Computed values

Compound  System  Functional  Remark  Result
clean (10-10)-oriented GaN surface  surface Ga atom (bonded to 3 N, and to O of the adsorbate; 0.1 Å above the adsorbate-free surface's top heavy atom) beside reacted iPrOH (split into C3H7O (on Ga) and H (on N)), θ = 1.01 nm⁻²  PBEsol ΔSCF on r2SCAN+rVV10 geometries  its lab check passed, but had no case like this; other products may be lower  core-level Ga 2p3/2 binding-energy shift (relative to the substrate's own line) 0.13 eV
bare β-Ga2O3(010)  surface Ga atom (bonded to 3 O, and to F of the adsorbate; 0.1 Å below the adsorbate-free surface's top heavy atom; Ga-O 1.76 to 1.87 Å, Ga-adsorbate F 1.97 Å) beside reacted HF (split into F (on Ga) and H (on O)), coverage 0.73 per nm²  r2SCAN ΔSCF on r2SCAN+rVV10 geometries  its lab check passed, but had no case like this; the surface is metastable, as it has a lower form; other products may be lower  core-level Ga 2p3/2 binding-energy shift (relative to the substrate's own line) 0.27 eV; initial-state part of the Ga 2p3/2 shift (relative to the substrate's own line) 0.07 eV; final-state (screening) part of the Ga 2p3/2 shift (relative to the substrate's own line) 0.20 eV
clean (110)-oriented GaAs surface  surface Ga atom (bonded to 3 As, and to P of the adsorbate; 0.5 Å below the adsorbate-free surface's top heavy atom) beside intact adsorbed PH3, θ = 0.74 nm⁻²  r2SCAN ΔSCF on r2SCAN+rVV10 geometries  its lab check passed, but had no case like this  core-level Ga 2p3/2 binding-energy shift (relative to the substrate's own line) 0.11 eV; initial-state part of the Ga 2p3/2 shift (relative to the substrate's own line) -0.09 eV; final-state (screening) part of the Ga 2p3/2 shift (relative to the substrate's own line) 0.20 eV